| Formula | Symmetry | System | Functional | Remark | Result |
|---|---|---|---|---|---|
| bare, unpassivated (10-10) GaN | - | surface Ga atom (bonded to 3 N, and to S of the adsorbate; 0.1 Å above the adsorbate-free surface's top heavy atom) beside reacted H2S (split into SH (on Ga) and H (on N)), 1.01 nm⁻² coverage | HSE06 ΔSCF on r2SCAN+rVV10 geometries | its lab check passed, but had no case like this; other products may be lower | Ga 2p3/2 core-level shift with respect to the substrate line 0.44 eV |
| a-InGaZnO4 (cooling rate 270 K/ps) | - | O atom (bonded to 1 In and 2 Ga; 3.42 Å from the defect) at an O vacancy (charge 0; the missing O was bonded to 1 In and 2 Zn; nearest metals Zn at 1.4 Å, In at 1.7 Å, Zn at 1.8 Å, In at 3.2 Å and Zn at 3.5 Å) | HSE06 on r2SCAN geometries | such values missed their lab check; a learned potential made the glass; the structure isn't a minimum in HSE06 | C_Q(¹⁷O) 4.62 MHz |
| beta-Si3N4 | P63/m | Hf-for-Si substitution (Hf_Si), net magnetization 1 μB (q = -1), 0 μB (q = -2) | r2SCAN | such values missed their lab check | emission linewidth at 0 K for hole capture by the -2 charge state 0.74 eV |
| aqueous Si(OH)3-CH2SiH3 + HF reaction (Si-C cleavage, SiC or SiCO cluster model) | - | 3 extra explicit H2O, [etchant] = 1 M, dissociative mechanism | ωB97M-V/C-PCM//B3LYP-D4 | this method missed its lab check | Gibbs free energy barrier at 25 °C (largest rise from the reactants or any preceding minimum) 162.3 kJ mol⁻¹; log10 k (Eyring, per bond, k in s⁻¹, 25 °C, 1 M etchant) -15.6 |
| ZrCuGeAs | P4/nmm | cell and coordinates from the r²SCAN meta-GGA | PBEsol | - | Sharvin conductance per unit area through the (001) plane 0.120 ×10¹⁵ S/m²; Sharvin conductance per unit area through the (100) plane 0.258 ×10¹⁵ S/m²; Sharvin conductance per unit area through the (110) plane 0.220 ×10¹⁵ S/m²; Sharvin conductance per unit area through the (101) plane 0.245 ×10¹⁵ S/m²; Sharvin conductance per unit area through the (111) plane 0.216 ×10¹⁵ S/m² |
| quartz (SiO2) | P3221 | Ir-for-Si substitution (Ir_Si), lowest-energy configuration for each charge state | DD-r2SCAN | not checked against measurements | lowest eigenvalue of the elastic dipole tensor in charge state +1, with the Fermi level at the VBM (positive for lattice expansion) -5.8 eV; elastic dipole P_mid (intermediate eigenvalue, positive for outward expansion of the crystal), charge +1, E_F = VBM 1.9 eV; maximum eigenvalue of the elastic dipole tensor P_ij for q = +1 and E_F = E_VBM (positive = expansive) 3.2 eV |
| reaction Ti(CH3NCH2)(N(CH3)2)3* → Ti(N(CH3)2)3* + CH3NCH2* on Si-terminated TiSi(210) (axes b < c < a) | - | - | harmonic transition-state theory on r2SCAN+rVV10//rev-vdW-DF2 | the same calculation in rev-vdW-DF2 missed its lab check on barriers; the barrier may be too low, as DFT didn't follow the whole path | 200 °C forward rate constant, log10(k/s⁻¹) 7.6; 300 °C forward rate constant, log10(k/s⁻¹) 8.8; 400 °C forward rate constant, log10(k/s⁻¹) 9.7; 300 °C reverse rate constant per site at unit coverages, log10(k/s⁻¹) 0.9 |
| MoO2Cl2* → MoO2Cl* + Cl* on Mo(110) precovered with 7.1 CH3/nm² | - | periodic surface cell of 1.12 square nanometres | RPBE//rev-vdW-DF2 | the layer rearranges into a higher form than its reference, and a lower one may exist | reaction barrier measured from the adsorbed reactant 0.12 eV; transition-state energy relative to the gas-phase reactant 0.00 eV; transition-state energy relative to that on the clean surface, both referenced to the gas phase 2.40 eV |